Calculated properties

tetragonal cadmium manganese tin oxide (CdMnSnO4) (#91) by r²SCAN+U => G 44 GPa, modulus of elasticity in tension 120 GPa
La8Ge5Te (I-4) by DFT (PBEsol) => G 28 GPa, modulus of elasticity in tension 72 GPa
rhombohedral scandium indium sulfide (Sc2InS) (#166) by r2SCAN meta-GGA => G 46 GPa, modulus of elasticity in tension 117 GPa
monoclinic calcium zinc oxide (Ca5ZnO6) (#12) by r2SCAN meta-GGA => G 70 GPa, modulus of elasticity in tension 176 GPa